Simulation summary

rhombohedral SnGe3O6 (#146), 0.5 GPa
functional: HSE06+BSE
first bright exciton energy EX: 3.835 eV
BSE refractive index at 589 nm: 2.280